step HCOOH* → HCO* + OH* on the (211) surface of rhodium precovered with 1.7 (Cp) per nm², 1.78 nm² surface supercell | r²SCAN+rVV10//rev-vdW-DF2 (remark: the same calculation in rev-vdW-DF2 missed its lab check on clean surfaces' barriers; the search may have missed a lower arrangement of the layer; the slab's lower magnetic state isn't used) | energy barrier for the surface reaction from the adsorbed initial state: 0.57 eV | activation energy of the reverse reaction from the separately adsorbed products: 1.22 eV
reaction Mo((CH₃)₃CN)2(N(CH₃)₂)2* → Mo(CH₃C(CH₂)(CH₃)N)((CH₃)₃CN)(N(CH₃)₂)2* + H* on Mo(110) precovered with 5.7 CH₃ per nm², 1.75 nm² surface supercell | rev-vdW-DF2 (remark: this method missed its lab check on clean surfaces' barriers; getting through the layer probably has a higher barrier) | energy barrier for the surface reaction from the adsorbed initial state: 0.94 eV | apparent activation energy relative to the gas-phase reactant: 0.10 eV